Simulation summary

CO₂(ads) on Ir(100) was studied in r2SCAN+rVV10//rev-vdW-DF2 (remark: the same calculation in rev-vdW-DF2 missed its lab check), where its binding energy to the surface (negative if bound) equals -0.59 eV and its energy of formation from H₂O(g), CH₄(g) and H₂(g) equals 1.73 eV. Al(CH₂CHCH₂)(CH₃)₂ on Al-terminated NiAl(100) was studied in rev-vdW-DF2 (remark: this method missed its lab check), where its binding energy to the surface (negative if bound) equals -2.67 eV and its formation energy referenced to solid Al and gas-phase CH₄ and H₂ equals 1.94 eV. Within RPBE-D3//r2SCAN+rVV10, H₂Se(ads) on bare monoclinic-phase ZrO₂(1̄11) (adsorbed as the whole molecule, 0.75 per square nanometre) (remark: not checked against measurements; at best metastable, as a reacted form is lower in r2SCAN+rVV10) is found to have a ΔE_ads (negative means binding) of -0.51 eV. SiMe3(NHSiMe3) adsorbed on fluorinated bixbyite In2O3(111), with 3.4 bridging F per nm² (adsorbed as the whole molecule, 0.56 per square nanometre) was studied in HSE06-D3//r2SCAN+rVV10 (remark: not checked against measurements), where its ΔE_ads (negative means binding) equals -1.28 eV.